DFT results

1. gas-phase reaction SeI → Se + I: a collision-limit estimate on r2SCAN-D4//PBE0-D3(BJ) (remark: not checked against measurements; spin-orbit coupling is treated only roughly) upper limit of log10 k∞ (k∞ in s⁻¹) at 200 °C -7.9, upper limit of log10 k∞ (k∞ in s⁻¹) at 300 °C -4.0, upper limit of log10 k∞ (k∞ in s⁻¹) at 400 °C -1.2
2. gas-phase reaction BiMe2(SH) → BiMe2 + SH: a collision-limit estimate on PBE0-D3(BJ) (remark: not checked against measurements) upper limit of log10 k∞ (k∞ in s⁻¹) at 200 °C -10.2, upper limit of log10 k∞ (k∞ in s⁻¹) at 300 °C -5.5, upper limit of log10 k∞ (k∞ in s⁻¹) at 400 °C -2.1
3. the gas-phase reaction NiCl2(NH3) → NiCl2 + NH3: a collision-limit estimate on PBE0-D3(BJ) (remark: not checked against measurements) upper limit of log10 k∞ (k∞ in s⁻¹) at 200 °C 3.3, upper limit of log10 k∞ (k∞ in s⁻¹) at 300 °C 5.6, upper limit of log10 k∞ (k∞ in s⁻¹) at 400 °C 7.2
4. the gas-phase reaction CuCl(SMe2) → CuCl + Me2S: a collision-limit estimate on r2SCAN-D4//PBE0-D3(BJ) (remark: not checked against measurements) upper limit of log10 k∞ (k∞ in s⁻¹) at 200 °C -4.6, upper limit of log10 k∞ (k∞ in s⁻¹) at 300 °C -0.8, upper limit of log10 k∞ (k∞ in s⁻¹) at 400 °C 1.9
5. gas-phase reaction AuCl(NMe3) → AuCl + NMe3: a collision-limit estimate on PBE0-D3(BJ) (remark: not checked against measurements) upper limit of log10 k∞ (k∞ in s⁻¹) at 200 °C -3.7, upper limit of log10 k∞ (k∞ in s⁻¹) at 300 °C 0.1, upper limit of log10 k∞ (k∞ in s⁻¹) at 400 °C 2.8
6. gas-phase reaction SiMe3(nPr) → SiMe3 + nPr: a collision-limit estimate on CCSD(T)//PBE0-D3(BJ) (remark: not checked against measurements) upper limit of log10 k∞ (k∞ in s⁻¹) at 200 °C -21.0, upper limit of log10 k∞ (k∞ in s⁻¹) at 300 °C -13.8, upper limit of log10 k∞ (k∞ in s⁻¹) at 400 °C -8.8
7. gas-phase reaction SeH(iBu) → SeH + iBu: a collision-limit estimate on ωB97M-V//PBE0-D3(BJ) (remark: not checked against measurements) upper limit of log10 k∞ (k∞ in s⁻¹) at 200 °C -10.6, upper limit of log10 k∞ (k∞ in s⁻¹) at 300 °C -5.6, upper limit of log10 k∞ (k∞ in s⁻¹) at 400 °C -2.1
8. gas-phase reaction W(NtBu)2Et2 → W(NtBu)2Et + Et: a collision-limit estimate on ωB97M-V//PBE0-D3(BJ) (remark: not checked against measurements) upper limit of log10 k∞ (k∞ in s⁻¹) at 200 °C -14.0, upper limit of log10 k∞ (k∞ in s⁻¹) at 300 °C -8.0, upper limit of log10 k∞ (k∞ in s⁻¹) at 400 °C -3.8
9. the gas-phase reaction MoF4(OH) → MoF4 + OH: a collision-limit estimate on PBE0-D3(BJ) (remark: not checked against measurements) upper limit of log10 k∞ (k∞ in s⁻¹) at 200 °C -17.5, upper limit of log10 k∞ (k∞ in s⁻¹) at 300 °C -11.3, upper limit of log10 k∞ (k∞ in s⁻¹) at 400 °C -7.0
10. the gas-phase reaction B(SiH3)Cl2 → BCl2 + SiH3: a collision-limit estimate on ωB97M-V//PBE0-D3(BJ) (remark: not checked against measurements) upper limit of log10 k∞ (k∞ in s⁻¹) at 200 °C -22.8, upper limit of log10 k∞ (k∞ in s⁻¹) at 300 °C -15.8, upper limit of log10 k∞ (k∞ in s⁻¹) at 400 °C -10.9
11. gas-phase reaction Hf(tBu)(OMe)3 → Hf(OMe)3 + tBu: a collision-limit estimate on ωB97M(2)//PBE0-D3(BJ) (remark: not checked against measurements) upper limit of log10 k∞ (k∞ in s⁻¹) at 200 °C -9.0, upper limit of log10 k∞ (k∞ in s⁻¹) at 300 °C -3.7, upper limit of log10 k∞ (k∞ in s⁻¹) at 400 °C 0.1
12. gas-phase reaction Si(OMe)3(OiPr) → Si(OMe)3 + OiPr: a collision-limit estimate on ωB97M(2)//PBE0-D3(BJ) (remark: not checked against measurements) upper limit of log10 k∞ (k∞ in s⁻¹) at 200 °C -38.4, upper limit of log10 k∞ (k∞ in s⁻¹) at 300 °C -28.1, upper limit of log10 k∞ (k∞ in s⁻¹) at 400 °C -20.9
13. the gas-phase reaction As(NH2)3 → As(NH2)2 + NH2: a collision-limit estimate on r2SCAN-D4//PBE0-D3(BJ) (remark: not checked against measurements) upper limit of log10 k∞ (k∞ in s⁻¹) at 200 °C -11.8, upper limit of log10 k∞ (k∞ in s⁻¹) at 300 °C -6.5, upper limit of log10 k∞ (k∞ in s⁻¹) at 400 °C -2.8
14. gas-phase reaction GaH3(thf) → GaH3 + THF, thf: tetrahydrofuran: a collision-limit estimate on ωB97M-V//PBE0-D3(BJ) (remark: not checked against measurements) upper limit of log10 k∞ (k∞ in s⁻¹) at 200 °C 9.1, upper limit of log10 k∞ (k∞ in s⁻¹) at 300 °C 10.4, upper limit of log10 k∞ (k∞ in s⁻¹) at 400 °C 11.3
15. the gas-phase reaction ZrF4(NHMe2) → ZrF4 + HNMe2: a collision-limit estimate on ωB97M(2)//PBE0-D3(BJ) (remark: not checked against measurements) upper limit of log10 k∞ (k∞ in s⁻¹) at 200 °C 5.7, upper limit of log10 k∞ (k∞ in s⁻¹) at 300 °C 7.8, upper limit of log10 k∞ (k∞ in s⁻¹) at 400 °C 9.3
16. gas-phase reaction Sn(tBu)(NMe2)3 → Sn(NMe2)3 + tBu: a collision-limit estimate on ωB97M(2)//PBE0-D3(BJ) (remark: not checked against measurements) upper limit of log10 k∞ (k∞ in s⁻¹) at 200 °C -4.8, upper limit of log10 k∞ (k∞ in s⁻¹) at 300 °C -0.4, upper limit of log10 k∞ (k∞ in s⁻¹) at 400 °C 2.7